Computed values

crystal & system & method & result \\
\hline
otherwise hydrogen-covered silicon (001)-(2×1) surface & reaction SiHCl3(g) → SiHCl2* + Cl* (dissociative adsorption) at the two atoms of one dimer (bare Si and bare Si), 2.36 nm² cell & r2SCAN+rVV10 & ZPE correction to the activation barrier, relative to the adsorbed state -0.01 eV; ΔE_ZPE of the TS with respect to the separated reactants 0.00 eV; ΔE_ZPE of adsorption, prior to reaction 0.01 eV; ZPE correction to the reaction energy, separated reactants → product 0.03 eV \\
OH-terminated α-cristobalite SiO2(101), 4.9 single SiOH/nm² & reaction O-Hf(C5H5)(NMe2)2* + H → O-Hf(C5H5)(NMe2)(NMeCH2)* + H2 (hydrogen abstraction by a radical; following O-H* + HfCp(NMe2)3 → O-Hf(C5H5)(NMe2)2* + HNMe2; the grafted Hf is bonded to one O of the surface), 1.63 nm² cell & r2SCAN+rVV10 & ZPE correction to the activation barrier, relative to the adsorbed state -0.05 eV; ΔE_ZPE of the TS with respect to the separated reactants -0.05 eV; ΔE_ZPE of adsorption, prior to reaction 0.00 eV; zero-point correction to ΔE_rxn, from the separated reactants to the separated products -0.10 eV \\
clean Ge(001)-(2×1) with a top layer of Si & reaction PH3(g) → PH2* + H* (dissociative adsorption) at the two atoms of one dimer (bare Si and bare Si), 2.56 nm² cell & r2SCAN+rVV10 & ZPE correction to the activation barrier, relative to the adsorbed state -0.10 eV; ΔE_ZPE of the TS with respect to the separated reactants 0.00 eV; ΔE_ZPE of adsorption, prior to reaction 0.10 eV; ZPE correction to the reaction energy, separated reactants → product 0.06 eV \\